First-principles data

Cl₈Ga₂InNa (P3̄) was studied in r²SCAN+SOC, where its valence spin splitting equals 0.00 meV, its valence spin splitting coefficient α equals 0.00 eV Å, its conduction spin splitting equals 0.00 meV and its conduction spin splitting coefficient α equals 0.00 eV Å. ordered FrI₀.₂Br₀.₈ (Immm) was studied in r²SCAN+SOC, where its valence spin splitting equals 0.00 meV, its valence spin splitting coefficient α equals 0.00 eV Å, its conduction spin splitting equals 0.00 meV and its conduction spin splitting coefficient α equals 0.00 eV Å. Within r²SCAN+SOC, Cl₉Cs₃Mg₂Sn (P3̄m1) is found to have a valence spin splitting of 0.00 meV, a valence spin splitting coefficient α of 0.00 eV Å, a conduction spin splitting of 0.00 meV and a conduction spin splitting coefficient α of 0.00 eV Å. Within r²SCAN+SOC, CaGa₂O₆Si (C2/c) is found to have a valence spin splitting of 0.00 meV, a valence spin splitting coefficient α of 0.00 eV Å, a conduction spin splitting of 0.00 meV and a conduction spin splitting coefficient α of 0.00 eV Å. Within r²SCAN+SOC, Ag₂CaSe₂ (P3̄m1) is found to have a valence spin splitting of 0.00 meV, a valence spin splitting coefficient α of 0.00 eV Å, a conduction spin splitting of 0.00 meV and a conduction spin splitting coefficient α of 0.00 eV Å. Ag10Ge4O13 (P-1) was studied in r²SCAN+SOC, where its valence spin splitting equals 0.00 meV, its valence spin splitting coefficient α equals 0.00 eV Å, its conduction spin splitting equals 0.00 meV and its conduction spin splitting coefficient α equals 0.00 eV Å. CdO₆SbTa (P3̄1c) was studied in r²SCAN+SOC, where its valence spin splitting equals 0.00 meV, its valence spin splitting coefficient α equals 0.00 eV Å, its conduction spin splitting equals 0.00 meV and its conduction spin splitting coefficient α equals 0.00 eV Å. BaO₇P₂Pb (Pnma) was studied in r²SCAN+SOC, where its valence spin splitting equals 0.00 meV, its valence spin splitting coefficient α equals 0.00 eV Å, its conduction spin splitting equals 0.00 meV and its conduction spin splitting coefficient α equals 0.00 eV Å.